Calculated properties

Task: estimate the the free ion's multiplets result for Ca2NdMg4Ge4 (No. 71).
Answer: effective paramagnetic moment μ_eff of the isolated f-electron ion at 300 K 3.7 μ_B

Task: estimate the the free ion's multiplets result for CeNiBC (No. 129).
Answer: effective paramagnetic moment μ_eff of the isolated f-electron ion at 300 K 2.6 μ_B